Within r2SCAN meta-GGA, gamma′-AlNi3 [Pm-3m] is found to have a ΔEf of -0.42 eV per atom. Experiment gives it a formation enthalpy of -153.1 kJ/mol, or -0.3967 eV/atom (cubic, 298 K).